Computed values

We ran HSE06-D3(BJ)//r2SCAN+rVV10 on the reaction Br* + H* → HBr(g) (recombinative desorption) at two top atoms that surface each other across a trough (Si-Br and Si-H) on H-covered Si(110) surface, apart from the reacting sites (periodic surface cell, 1.25 nm²) (remark: not checked against measurements) and found that its reaction energy to the separated products is 3.24 eV, its ΔE_rxn (adsorbed products, before desorption) is 2.89 eV and its energy required to desorb the gaseous product is 0.35 eV.
We ran r2SCAN on an O atom (bonded to 1 In, 1 Ga and 2 Zn; 3.83 Å from the defect) at interstitial H (charge -1; as H on metal; nearest metals In at 1.8 Å, Zn at 1.9 Å, Ga at 2.7 Å, In at 2.9 Å and In at 3.3 Å) in amorphous phase of In-Ga-Zn-O with 3:1:1 cation stoichiometry (remark: such values missed their lab check; a learned potential made the glass; usually not the lowest form at this charge; the sign means little, as η is near 1) and found that its ¹⁷O quadrupolar coupling constant C_Q is -1.72 MHz and its EFG tensor asymmetry is 0.99.